DFT results

DFT (r2SCAN) predicts that indium aluminum phosphide (In$_3$Al$_2$P$_5$) (I$\bar{4}$m2) (-1% biaxial strain in the (001) plane) has a lattice parameter a of 4.009 Å, a c of 29.00 Å, a crystallographic density D$_x$ of 3.942 g cm⁻³, a mean NN distance of 2.459 Å, a shortest center-to-vertex distance in the In coordination polyhedron of 2.526 Å and a largest In–ligand distance in the first coordination shell of 2.537 Å.
hybrid DFT (HSE06) gives CsScCdBr6 (P312) a lattice parameter a of 7.105 Å, a c of 8.165 Å, a crystallographic density D$_x$ of 3.580 g cm⁻³ and a mean NN distance of 2.789 Å.
DFT (PBEsol) gives CsInZrF6 (C2) a lattice parameter a of 6.506 Å, a b of 11.30 Å, a crystallographic density D$_x$ of 3.551 g cm⁻³, a mean NN distance of 2.205 Å and a conventional unit cell angle β of 90.03 deg.
DFT (r2SCAN) predicts that YTlGeI$_6$ (P312) has a lattice parameter a of 7.762 Å, a c of 7.567 Å, a crystallographic density D$_x$ of 4.741 g cm⁻³ and a mean NN distance of 3.067 Å.